At the r²SCAN+rVV10//rev-vdW-DF2 level, the elementary step *N2H4 → *NH2NH + *H on Ru(0001) in the presence of 1.9 adsorbed MeCp per nm² (in-plane cell area 1.59 nm²) (remark: the same calculation in rev-vdW-DF2 missed its lab check on clean surfaces' barriers; the clean surface's cell may differ in width) shows an energy of the transition state less that on the clean surface, both relative to the gas of 0.41 eV. According to RPBE//rev-vdW-DF2, the reaction (CH3)3CNH2* → CH3C(CH2)(CH3)NH2* + H* on Ir(111) precovered with 6.8 Cl per nm² (1.03 nm² cell) has an energy of the transition state less that on the clean surface, both relative to the gas of 0.66 eV. At the rev-vdW-DF2 level, the reaction (CH3)2NNH2* → N(CH3)2* + NH2* on Mo(110) precovered with 1.7 C6H6 per nm² (1.75 nm² cell) (remark: this method missed its lab check on clean surfaces' barriers; the clean surface's cell may differ in width) shows an energy of the transition state less that on the clean surface, both relative to the gas of 0.31 eV. At the rev-vdW-DF2 level, H2O* → OH* + H* on Rh(111) with 2.5 Me-amd per nm² (1.57 nm² cell, Me-amd: N,N'-dimethylacetamidinate) (remark: this method missed its lab check on clean surfaces' barriers; it binds differently on the clean surface; the clean surface's cell may differ in width) shows an energy of the transition state less that on the clean surface, both relative to the gas of -0.13 eV. At the r²SCAN+rVV10//rev-vdW-DF2 level, the reaction Co(CO)3(NO)* → Co(CO)2(NO)* + CO* on Si-terminated CoSi2(111) precovered with 5.4 CH3 per nm² (1.12 nm² cell) (remark: the same calculation in rev-vdW-DF2 missed its lab check on clean surfaces' barriers; the surface itself rearranges; it binds differently on the clean surface; the clean surface's value is doubtful) shows an energy of the transition state less that on the clean surface, both relative to the gas of -0.40 eV.